First-principles data

clean GaAs(110) surface, surface As atom (bonded to H and 3 Ga; 0.3 Å below the adsorbate-free surface's top heavy atom) beside the adsorbed product of the step NH3 → NH2* + H* (NH3 dissociates at a bond to H), coverage 0.74 per nm² by r²SCAN ΔSCF on r²SCAN+rVV10 geometries (remark: its lab check passed, but had no case like this; its calibration, in a metal, may not carry over; the product may have lower forms) => core-level As 3d5/2 binding energy (from the vacuum level of the adsorbate-free surface, calibrated to one measured line) 46.30 eV
clean (0001) surface of β-Si₃N₄, As atom (bonded to 3 H, and to Si of the surface) of intact adsorbed AsH3, coverage 0.67 per nm² by PBEsol ΔSCF on r²SCAN+rVV10 geometries (remark: its lab check passed, but had no case like this; the surface is metastable, as it has a lower form; its calibration, in a metal, may not carry over; at best metastable, as a reacted form is lower) => core-level As 3d5/2 binding energy (from the vacuum level of the adsorbate-free surface, calibrated to one measured line) 49.12 eV